{"compound": "ZrNiSi2", "space_group": "Pmn21", "system": "+0.5% biaxial strain in the (001) plane", "method": "DFT-LDA", "density of states within about 0.2 eV of the Fermi level [states/eV per atom]": 0.280}